Calculated properties

γ-Ni
functional: revPBE
remark: doubtful
magnetization M: 0.60 μB/atom
measured: saturation moment per atom = 0.61 μB (fcc, 298 K)

Co2Pd (P-3m1), -1.5% [0001] uniaxial strain
functional: DFT (PBE)
magnetization M: 1.26 μB/atom

MnRuPtCo (P4mm)
functional: DFT (PBEsol)
remark: not the ground state
magnetization M: 1.15 μB/atom

LiLa2FeO6 (R-3), biaxially strained by +2.4% in the (0001) plane
functional: DFT (r2SCAN)
magnetization M: 0.30 μB/atom

BiI3-type FeCl3, +3% [11-20] uniaxial strain
functional: rVV10
remark: not the ground state
magnetization M: 1.25 μB/atom

A-type Eu2O3
functional: DFT (r2SCAN)
magnetization M: 2.40 μB/atom

Ti2MnFe (P4/mmm)
functional: DFT-LDA
magnetization M: 0.11 μB/atom

Fe2CoIn (P4/mmm)
functional: DFT (PBE)
magnetization M: 1.56 μB/atom